Y2BiO2 in I4/mmm by rev-vdW-DF2 (remark: without LO-TO splitting) → ω_max(Γ) 529 cm^-1
cubic gold tantalum selenide Au3TaSe4 in P-43m by PET-MAD-S 1.6 (machine-learned potential) (remark: without LO-TO splitting) → ω_max(Γ) 256 cm^-1
BaCa2Al in P4/mmm by GGA-PBEsol (remark: without LO-TO splitting) → ω_max(Γ) 210 cm^-1
Heusler ScCo2Sn, +3% biaxial strain in the (001) plane by PET-OMat-S (machine-learned potential) (remark: without LO-TO splitting) → ω_max(Γ) 268 cm^-1
tetragonal Rb3VO4 (rubidium orthovanadate) in I-42m by LDA+U (remark: without LO-TO splitting) → ω_max(Γ) 831 cm^-1
rhombohedral BeZn4S3Te2 in R3m by r²SCAN (remark: without LO-TO splitting) → ω_max(Γ) 509 cm^-1
Rh3Ga in Pm-3m by GGA-PBEsol (remark: without LO-TO splitting) → ω_max(Γ) 231 cm^-1
InGaAl2N4 in I-4, +1.5% biaxial strain in the (001) plane by CHGNet 0.3.0 (machine-learned potential) (remark: without LO-TO splitting) → ω_max(Γ) 601 cm^-1